Simulation summary

Formula	Symmetry	Method	Result	observed
RbCrH$_3$	P6$_3$/mmc, hexagonal	r2SCAN+rVV10	density 2.93 g/cm³; cohesive energy 2.47 eV/atom	-
MnF$_3$	C2/c, monoclinic	r2SCAN+rVV10	density 3.84 g/cm³; energy above competing phases -82 meV/atom; cohesive energy 4.40 eV/atom	density = 3.701 g/cm³ (monoclinic, VF3 type, powder, 291 K, X-ray diffraction), cohesive energy = 4.12 eV per atom (heats of formation)
Mg$_2$PtCuIn$_2$	Fdd2, orthorhombic	GGA-PBE	density 7.62 g/cm³; energy above competing phases 32 meV/atom; cohesive energy 3.11 eV/atom; states at Fermi level 0.41 per eV per atom	-
BeSO$_4$	Pc, monoclinic	GGA-PBE	density 2.37 g/cm³; energy above competing phases -186 meV/atom; cohesive energy 5.02 eV/atom	BeSO4 (tetragonal, I-4): density = 2.443 g/cm³
KCu2F7	Immm	r²SCAN	density 3.66 g/cm³; energy above competing phases 10 meV/atom; cohesive energy 3.46 eV/atom	-
BaAcScHfO$_6$	P2$_1$, monoclinic	r²SCAN	density 7.98 g/cm³; energy above competing phases 5 meV/atom; cohesive energy 7.03 eV/atom	-
BaLa$_4$Bi$_4$Te	I4/mmm, tetragonal	r²SCAN	density 7.20 g/cm³; energy above competing phases 37 meV/atom; cohesive energy 4.35 eV/atom; states at Fermi level 0.023 per eV per atom	-
anatase TiO2	I41/amd	r²SCAN	density 3.88 g/cm³; energy above competing phases -152 meV/atom; cohesive energy 6.77 eV/atom	density = 3895 kg/m³ (anatase, theoretical (X-ray) density), cohesive energy = 6.5625 eV per atom (anatase, 0 K)
K2GaF5	I4mm	r2SCAN+rVV10	density 3.04 g/cm³; energy above competing phases 121 meV/atom; cohesive energy 4.13 eV/atom	-
WC-type NbN	-	GGA-PBE	density 8.11 g/cm³; cohesive energy 7.27 eV/atom; states at Fermi level 0.11 per eV per atom	NbN (fcc, Fm-3m): density = 8.47 g/cm³; NbN (phase not stated): cohesive energy = 347 kcal/mol
ZrBr$_2$	R3m, rhombohedral	r2SCAN+rVV10	density 5.59 g/cm³; energy above competing phases -64 meV/atom; cohesive energy 4.50 eV/atom	ZrBr2 (phase not stated): density = 5 g/cm³
CdGe$_2$O$_5$	C2/c, monoclinic	r²SCAN	density 6.20 g/cm³; energy above competing phases 5 meV/atom; cohesive energy 4.58 eV/atom	-
Ta$_9$W$_2$B$_8$	Immm, orthorhombic	GGA-PBE	density 14.89 g/cm³; energy above competing phases 6 meV/atom; cohesive energy 8.07 eV/atom; states at Fermi level 0.25 per eV per atom	-
Ca$_2$MgBr$_6$	P-31m, trigonal	r2SCAN+rVV10	density 3.54 g/cm³; energy above competing phases 13 meV/atom; cohesive energy 3.76 eV/atom	-
BaRuP	P4/nmm, tetragonal	r²SCAN	density 5.43 g/cm³; energy above competing phases -16 meV/atom; cohesive energy 4.89 eV/atom; states at Fermi level 0.58 per eV per atom	-
NaCdMoF$_6$	P312, trigonal	r²SCAN	density 4.43 g/cm³; energy above competing phases 39 meV/atom; cohesive energy 4.08 eV/atom	-
Mn$_6$Si$_5$	Ibam, orthorhombic	r²SCAN	density 5.76 g/cm³; energy above competing phases 8 meV/atom; cohesive energy 4.22 eV/atom; states at Fermi level 0.31 per eV per atom	-
ScSI	P6$_3$mc, hexagonal	GGA-PBE	density 3.51 g/cm³; energy above competing phases 50 meV/atom; cohesive energy 4.42 eV/atom	-
LiBe(SO$_4$)F	Cc, monoclinic	r²SCAN	density 2.35 g/cm³; energy above competing phases 15 meV/atom; cohesive energy 4.85 eV/atom	-
LiSc2Mg3Pt2	P-4m2	r²SCAN	density 6.58 g/cm³; energy above competing phases 47 meV/atom; cohesive energy 3.94 eV/atom; states at Fermi level 0.84 per eV per atom	-
TaVRe	I4mm, tetragonal	r²SCAN	density 15.24 g/cm³; cohesive energy 7.09 eV/atom; states at Fermi level 0.42 per eV per atom	-
Li2TaIr4Al	P4/mmm	GGA-PBE	density 14.94 g/cm³; energy above competing phases -21 meV/atom; cohesive energy 6.13 eV/atom; states at Fermi level 0.32 per eV per atom	-
Ba$_2$Mn$_3$CoAs$_4$	C2/m, monoclinic	r²SCAN	density 5.83 g/cm³; cohesive energy 3.86 eV/atom; states at Fermi level 0.059 per eV per atom	-
NiThI$_6$	R3, rhombohedral	r2SCAN+rVV10	density 5.56 g/cm³; energy above competing phases 49 meV/atom; cohesive energy 3.45 eV/atom	-